PBEsol ΔSCF on r²SCAN+rVV10 geometries run on bare wurtzite ZnO(10-10) surface, surface Zn atom (bonded to 3 O, and to Cl of the adsorbate; 0.1 Å above the adsorbate-free surface's top heavy atom) beside reacted SiMe3Cl (split into C3H9Si (on O) and Cl (on Zn)), coverage 0.75 per nm² (remark: its lab check passed, but had no case like this; its calibration, in a metal, may not carry over; other products may be lower) finished: BE(Zn 2p3/2) relative to E_vac of the surface prior to adsorption (single-line experimental calibration) = 1026.98 eV